DFT results

- RuCl2(CO)3 adsorbed on Ru(0001) already carrying 15.7 Zn adatoms per square nanometre, surface cell area 1.59 nm²: r²SCAN+rVV10//rev-vdW-DF2 (remark: the same calculation in rev-vdW-DF2 missed its lab check on clean surfaces; it may split as it lands; an adsorbed state may be short-lived; the clean surface's cell may differ in width) change in adsorption energy from the clean surface (positive if weaker) 2.70 eV
- CH2OH adsorbed on the (110) face of molybdenum with an existing adlayer of 2.3 acac/nm², 1.75 nm² cell, acac: acetylacetonate: RPBE//rev-vdW-DF2 (remark: the same calculation in rev-vdW-DF2 missed its lab check on clean surfaces; the layer has a lower arrangement that the search missed; the clean surface's cell may differ in width) change in adsorption energy from the clean surface (positive if weaker) 0.66 eV
- (CH3)3CNH2 on the (111) surface of iridium precovered with 7.8 NH species per nm², surface cell area 1.03 nm²: r²SCAN+rVV10//rev-vdW-DF2 (remark: the same calculation in rev-vdW-DF2 missed its lab check on clean surfaces; the layer has a lower arrangement that the search missed; it binds differently on the clean surface) change in adsorption energy from the clean surface (positive if weaker) 1.11 eV